1. AlAs2BGaP (P1, triclinic): HSE06 hybrid DFT a-axis length 5.236 angstrom, b 5.242 angstrom, unit-cell edge length c 8.581 angstrom, density 4.270 g/cm3, average nearest-neighbor distance 2.243 angstrom